Simulation summary

bare monoclinic HfO2(-111), etch step CF3I(g) → CF3 (on 1 Hf and 1 O) + I (on 2 Hf) (CF3I breaking its C-I bond), 1.31 nm² cell by rev-vdW-DF2//r2SCAN+rVV10 (remark: not checked against measurements) => adsorption energy before reaction (negative if bound) -0.55 eV, reaction energy (from the separated reactants to the product) -2.49 eV
(111) surface of silicon with every outermost atom terminated by a single hydrogen atom, etch step (*Si)GeCl3 + HCl(g) → *SiH + GeCl4(g) (HCl breaking the last Ge-Si back bond), periodic slab with a lateral area of 1.15 nm² by HSE06-D3(BJ)//r2SCAN+rVV10 with a CCSD(T) cluster correction (remark: not checked against measurements) => adsorption energy before reaction (negative if bound) -0.22 eV, reaction energy (from the separated reactants to the separated products) 0.34 eV, reaction energy (from the separated reactants to the adsorbed products, before desorption) -0.04 eV, desorption energy of the gaseous product 0.37 eV
(101)-oriented α-cristobalite SiO₂ with 4.9 single surface silanol groups per square nanometer, etch step (*O)3Sn(OH) + HCl(g) → (*O)3SnCl + H2O(g) (HCl replacing OH; Sn in place of the reacting Si atom), periodic slab with a lateral area of 1.63 nm² by rev-vdW-DF2//r2SCAN+rVV10 (remark: not checked against measurements) => adsorption energy before reaction (negative if bound) -0.39 eV, reaction energy (from the separated reactants to the separated products) -0.49 eV, reaction energy (from the separated reactants to the adsorbed products, before desorption) -1.07 eV, desorption energy of the gaseous product 0.58 eV
Ge(110) surface with its remaining dangling bonds terminated by H, reaction SiH2I2(g) → SiH2I* + I* (dissociative adsorption) at two bonded surface atoms (bare Ge and bare Ge), 1.36 nm² slab cell by RPBE//r2SCAN+rVV10 (remark: not checked against measurements) => adsorption energy before reaction (negative if bound) 0.21 eV, reaction energy (from the separated reactants to the product) -0.76 eV
β-Si₃N₄ (0001) surface with NH₂ and NH densities of 6.0 and 6.0 nm⁻², respectively, reaction N-H* + CoCp2 → N-Co(C5H5)* + CpH (first ligand exchange), 1.50 nm² slab cell by HSE06-D3(BJ)//r2SCAN+rVV10 with a ωB97M-V cluster correction (remark: not checked against measurements) => adsorption energy before reaction (negative if bound) -0.56 eV, reaction energy (from the separated reactants to the adsorbed products, before desorption) 1.25 eV
Si₀.₅Ge₀.₅(100)-(2×1) with one Cl per dimer atom, etch step Cl(g) → Cl (on its neighbour Si), with the surface's Ge-Si parted (the first reaction of Cl• near the Ge-Si dimer bond of (*Si)2(*SiCl)GeCl), bonded neighbors of one Si in the initial state: Cl (2.04 Å), Ge (2.38 Å), Ge (2.39 Å), Ge (2.46 Å), lateral cell area 1.22 nm² by rev-vdW-DF2//r2SCAN+rVV10 (remark: not checked against measurements; one random arrangement of the alloy; without the halogen atom's spin-orbit coupling) => adsorption energy before reaction (negative if bound) -0.36 eV